DFT results

When Cs$_2$NaAs$_3$O$_9$ in P6$_3$/m is calculated with r²SCAN, the net moment is 0.0 μB per atom.
When HgAl2SnAs4 in I-42m is calculated with HSE, the net moment is 0.0 μB per atom.
When YBiZrO$_5$ in R3m is calculated with r²SCAN+rVV10, the density is 7.46 g/cm³, the energy above competing phases is 104 meV/atom and the cohesive energy is 6.36 eV/atom.
We ran rev-vdW-DF2 on TlPb$_2$As$_2$ in R-3m and found that its volume is 28 Å³ per atom.
We ran r²SCAN on ScAl$_3$O$_6$ in R3 (temperature: 300, grain: 20) and found that its lattice thermal conductivity along c at 300 K by the Boltzmann equation in r2SCAN is 14.84 W/(m K).
We ran Boltzmann equation in r²SCAN on lithium borocarbide (LiBC) in P6$_3$/mmc (temperature: 300) and found that its mean lattice thermal conductivity in r2SCAN at 300 K is 94.9 W/(m K), its lattice thermal conductivity in its worst direction at 300 K by the Boltzmann equation in r2SCAN is 27.02 W/(m K), its ratio of the best direction's lattice thermal conductivity to the worst's at 300 K by the Boltzmann equation in r2SCAN is 4.77, its mean width of the phonons, as a share of their frequency, at 300 K by the Boltzmann equation in r2SCAN is 0.70 % and its share of the lattice thermal conductivity that is tunnelling between modes at 300 K by the Boltzmann equation in r2SCAN is 0.40 %.
When lanthanum orthotantalate (LaTaO$_4$) in P2$_1$/c (temperature: 300) is calculated with r²SCAN, the lattice thermal conductivity along c at 300 K by the Boltzmann equation in r2SCAN is 1.44 W/(m K).
We ran r²SCAN, quasi-harmonic to first order on Ru$_7$B$_3$ in P6$_3$mc and found that its mean linear thermal expansion at 300 K by r2SCAN is 6.3 10⁻⁶/K, its mean linear thermal expansion from 300 to 1000 K by r2SCAN is 7.1 10⁻⁶/K, its mean Grüneisen parameter at 300 K by r2SCAN is 1.84 and its thermal pressure coefficient at 300 K by r2SCAN is 5.83 MPa/K.
We ran r²SCAN on the (110) surface of Li2AuAlAs2 in I-42d and found that its surface energy is 0.5 J/m².
When LiMoO$_2$ in R-3m is calculated with r²SCAN+U, the shear modulus is 37 GPa and the Young's modulus is 98 GPa.
When LiC6 in P6/mmm is calculated with r²SCAN+rVV10, quasi-harmonic to first order, the mean linear thermal expansion at 300 K by r2SCAN is 14.2 10⁻⁶/K, the mean linear thermal expansion from 300 to 1000 K by r2SCAN is 17.8 10⁻⁶/K, the mean Grüneisen parameter at 300 K by r2SCAN is 1.26 and the thermal pressure coefficient at 300 K by r2SCAN is 2.72 MPa/K.
We ran r²SCAN+rVV10 on KBaHfWO$_6$ in F-43m and found that its plasma frequency along a is 3.53 eV, its plasma frequency along b is 3.53 eV, its plasma frequency along c is 3.53 eV and its highest plasma frequency of any direction is 3.53 eV.